Computed values

germanium-I, oxygen–silicon defect pair (O_i–Si_Ge), at the measured lattice, charge 0, Cs symmetry, local vibrational mode: the 3rd highest of 4, mainly a stretch of Ge-Si by r2SCAN => share of the mode's kinetic energy (on the defect's Si) 0.80, share of the mode's kinetic energy (on a Ge 2.37 Å from the defect's Si) 0.14, share of the mode's kinetic energy (on a Ge 2.38 Å from the defect's Si, the higher in share of 2 such) 0.02, share of the mode's kinetic energy (on a Ge 2.38 Å from the defect's Si, the lower in share of 2 such) 0.02, angle of the motion from a ⟨111⟩ direction (for the defect's Si) 3 degrees
ferroelectric orthorhombic hafnium(IV) oxide, magnesium–carbon defect pair (Mg_Hf–C_O), charge +4, at a 4-fold site of O, C1 symmetry, local vibrational mode: the 3rd highest of 4, mostly of atoms other than the defect's C and Mg by r2SCAN => share of the mode's kinetic energy (on an O 1.30 Å from the defect's C, the higher in share of 2 such) 0.35, share of the mode's kinetic energy (on an O 1.30 Å from the defect's C, the lower in share of 2 such) 0.35, share of the mode's kinetic energy (on an O 1.27 Å from the defect's C) 0.29
A-type lanthanum sesquioxide, germanium–aluminum defect pair (Ge_La–Al_La), charge -3, at a 4-fold site of O, C1 symmetry, local vibrational mode: the 4th highest of 4 by r2SCAN => share of the mode's kinetic energy (on the defect's Al) 0.30, share of the mode's kinetic energy (on an O 1.80 Å from the defect's Al, the higher in share of 2 such) 0.28, share of the mode's kinetic energy (on an O 1.80 Å from the defect's Al, the lower in share of 2 such) 0.17, share of the mode's kinetic energy (on an O 1.79 Å from the defect's Al) 0.09, share of the mode's kinetic energy (on an O 1.75 Å from the defect's Al) 0.03, angle of the motion from the c axis (for the defect's Al) 35 degrees
cubic diamond (carbon), hydrogen–magnesium defect pair (H_i–Mg_C), charge -1, Cs symmetry, local vibrational mode: the 3rd highest of 4, mostly of atoms other than the defect's H and Mg by r2SCAN (remark: may depend on the cell's size and k-points) => share of the mode's kinetic energy (on a C 1.78 Å from the defect's Mg, the higher in share of 2 such) 0.27, share of the mode's kinetic energy (on a C 1.78 Å from the defect's Mg, the lower in share of 2 such) 0.26, share of the mode's kinetic energy (on the defect's Mg) 0.10, share of the mode's kinetic energy (on a nearby C, the higher in share of 2 such) 0.05, share of the mode's kinetic energy (on a nearby C, the lower in share of 2 such) 0.05, share of the mode's kinetic energy (on a C 2.00 Å from the defect's Mg, the higher in share of 2 such) 0.03
w-aluminium nitride, hydrogen–gallium defect pair (H_i–Ga_Al), charge -1, Cs symmetry, local vibrational mode: the 3rd highest of 3 by r2SCAN => share of the mode's kinetic energy (on the defect's H) 0.95, angle of the motion from the c axis (for the defect's H) 1 degrees
alpha-gallium mononitride, sulfur–boron defect pair (S_N–B_Ga), charge +1, Cs symmetry, local vibrational mode: the 3rd highest of 8 by r2SCAN (remark: may lie within the host's longitudinal optical band) => share of the mode's kinetic energy (on the defect's B) 0.26, share of the mode's kinetic energy (on an N 1.59 Å from the defect's B, the higher in share of 2 such) 0.12, share of the mode's kinetic energy (on an N 1.59 Å from the defect's B, the lower in share of 2 such) 0.12, share of the mode's kinetic energy (on an N 1.60 Å from the defect's B) 0.10, angle of the motion from the c axis (for the defect's B) 68 degrees
2H-tungsten(IV) selenide, hydrogen–niobium defect pair (H_i–Nb_W), 2H polytype, at the measured lattice, charge 0, C2v symmetry, local vibrational mode: the 3rd highest of 4 by r2SCAN => share of the mode's kinetic energy (on the defect's H) 0.99, angle of the motion from the c axis (for the defect's H) 0 degrees
h-BN (space group P63/mmc), Mg on B's site next to interstitial H, at the measured lattice, charge +1, C1 but nearly Cs symmetry, local vibrational mode: the only one, mainly a stretch of N-H by r2SCAN => share of the mode's kinetic energy (on the defect's H) 0.93, share of the mode's kinetic energy (on an N 1.02 Å from the defect's H) 0.07, angle of the motion from the c axis (for the defect's H) 59 degrees